{"compound": "VFe4CoSi2", "space_group": "R3m", "method": "r2SCAN", "ΔE_f [eV/atom]": -0.3}
{"compound": "KIn2O3", "space_group": "I4/mmm", "method": "r2SCAN", "ΔE_f [eV/atom]": -1.6}
{"compound": "Sc4Se3S2", "space_group": "R-3m", "method": "r²SCAN+rVV10", "ΔE_f [eV/atom]": -2.0}
{"compound": "TmB3O6", "space_group": "Ibam", "method": "r2SCAN", "ΔE_f [eV/atom]": -3.0}
{"compound": "Ca2ZrNbO6", "space_group": "P21/c", "method": "r²SCAN+rVV10", "ΔE_f [eV/atom]": -3.4}
{"compound": "Gd9Ti6NbO28", "space_group": "R-3m", "method": "r2SCAN", "ΔE_f [eV/atom]": -3.6}
{"compound": "YScTi2B8", "space_group": "P6/mmm", "method": "r2SCAN", "ΔE_f [eV/atom]": -0.9}
{"compound": "PbBeBr4", "space_group": "I41/amd", "method": "r²SCAN+rVV10", "ΔE_f [eV/atom]": -1.1}
{"compound": "KAl2GeAs", "space_group": "P3m1", "method": "r²SCAN+rVV10", "ΔE_f [eV/atom]": -0.4}
{"compound": "LaWB4", "space_group": "Cmmm", "method": "r2SCAN", "ΔE_f [eV/atom]": -0.5}
{"compound": "LiAg2SbS4", "space_group": "Pmn21", "method": "r2SCAN", "ΔE_f [eV/atom]": -0.5}
{"compound": "GeSbSe", "space_group": "Pnna", "method": "r²SCAN+rVV10", "ΔE_f [eV/atom]": -0.1}
{"compound": "GaAlN2", "space_group": "I-42d", "method": "r2SCAN", "ΔE_f [eV/atom]": -1.1}
{"compound": "PbTi2GeO6", "space_group": "R3", "method": "r2SCAN", "ΔE_f [eV/atom]": -2.5}
{"compound": "GaGe6Sb", "space_group": "I-42m", "method": "r2SCAN", "ΔE_f [eV/atom]": 0.0}
{"compound": "Ba3LaV4O12", "space_group": "Im-3m", "method": "r2SCAN", "ΔE_f [eV/atom]": -3.1}
{"compound": "CsTi2SbO6", "space_group": "P-1", "method": "r2SCAN", "ΔE_f [eV/atom]": -2.7}
{"compound": "ZnGaON", "space_group": "Pmn21", "system": "no spin", "method": "r2SCAN", "ΔE_f [eV/atom]": -1.1}
{"compound": "IrSi3As3", "space_group": "P1", "method": "r2SCAN", "ΔE_f [eV/atom]": -0.2}
{"compound": "Sc2NbB5", "space_group": "Cmcm", "method": "r2SCAN", "ΔE_f [eV/atom]": -0.9}
{"compound": "ThMo6Te3Se5", "space_group": "R3", "method": "r²SCAN+rVV10", "ΔE_f [eV/atom]": -0.7}
{"compound": "Ni2TiTe2", "space_group": "P-3m1", "method": "PBEsol", "ΔE_f [eV/atom]": -0.5}
{"compound": "Ra2BaCoO4(O2)", "space_group": "P-1", "method": "r²SCAN+U", "ΔE_f [eV/atom]": -2.1}
{"compound": "Mg31CoO32", "space_group": "R-3m", "method": "r²SCAN+U", "ΔE_f [eV/atom]": -3.0}